Simulation summary

Compound	Symmetry	Method	Volume [Å³ per atom]
TiAl3-type InPd₃	I4/mmm	SCAN	15.9
TiVGe	P4/nmm	HSE12s+SOC	14.7